crystal, case, functional, remark, result
"•N≡Al2Ga dangling bond with an added F, near the interface of Si3N4 on polar-face Al0.25Ga0.75N", "1.0 Å deep in Al0.25Ga0.75N, interface 2, N-face (000-1) Al0.25Ga0.75N/Si3N4", HISS, "one site in one model; the site was built around H, so may be tight; a lower structure may be missing; the passivant doesn't stay bonded at the defect; the defect moves or rebonds away from this site; its depth differs with its charge; not checked against measurements", "ΔE_rxn for passivation at EF = (EC + EV)/2 of Al0.25Ga0.75N (molecular F2 reservoir, negative = exothermic) -2.23 eV; reaction energy for defect + HF → passivated defect + 1/2 H2 (negative if exothermic), Fermi level at midgap of Al0.25Ga0.75N 0.81 eV"
V_O + 2F defect close to the Si4O5N2/Si(001) interface, "z = 0.6 Å into Si, with z = 0 at interface 2", HISS, one site in one model; a nearby site is lower; a lower state of another sort isn't counted; not checked against measurements, "ΔE_rxn for passivation (ref. molecular F2, EF at Si midgap, neg. = exothermic) -7.85 eV; passivation reaction energy (negative if exothermic) from 2 HF, releasing H2 (Fermi level at mid-gap of Si) -1.76 eV"